{"formula": "HfO2(-111) (monoclinic, hydroxylated, 2.3 terminal OH nm⁻² + 2.3 bridging OH nm⁻²)", "case": "surface Hf atom (bonded to 6 O, and to Cl of the adsorbate; 1.8 Å below the adsorbate-free surface's top heavy atom; one of 3 alike) beside reacted HfCl4 (split into Cl3Hf (on Hf and O) and Cl (on Hf)), surface concentration Γ = 0.76 nm⁻²", "xc": "r²SCAN on r²SCAN+rVV10 geometries", "remark": "other products may be lower", "ground-state partial charge on Hf from Bader analysis [e]": 2.60, "final-state Bader charge of Hf, including the core-hole charge [e]": 2.73, "CLS_max − CLS_min for Hf 4f7/2 over like atoms (initial state) [eV]": 0.16}